| Compound | Case | Method | Remark | Result |
|---|---|---|---|---|
| V_O in Pt(111)/a-Al2O3/Pt(111) | 2.3 Å from the outermost atomic plane of the electrode at interface 1, coordinated by 2 Al and 1 Pt, 9.9×10¹³ cm⁻² | HSE06 | one site in one model; only metastable here; run without spin; only its sign was checked against measurements | electron Schottky barrier shift (positive if the effective work function rises) -0.25 eV |
| O vacancy with added NH near the interface of amorphous Al2O3 on bixbyite In2O3(001) | depth into In2O3 (bixbyite) from interface 1: 0.0 Å | TASK | one site in one model; shallow levels aren't counted | thermodynamically stable charge state for all Fermi levels in the gap of bixbyite In2O3 0.00 e |
| Ga2O3 (amorphous) | O atom (bonded to 3 Ga at 1.87 to 1.91 Å) (the higher in coupling of 2 such), sample 4, generated by quenching, no defect introduced | r²SCAN with semicore states | such values missed their lab check; a learned potential made the glass | ¹⁷O C_Q 5.94 MHz |
| pair of neutral Ti and Bi atoms in vacuum | lowest state found, head-on (180° c.m. scattering), c.m. energies | scalar-relativistic LDA | not checked against measurements; lacks spin-orbit coupling, which matters here | distance of closest approach at 1 eV 1.930 Å; distance of closest approach at 3 eV 1.857 Å; distance of closest approach at 10 eV 1.688 Å; distance of closest approach at 30 eV 1.455 Å; distance of closest approach at 100 eV 1.166 Å |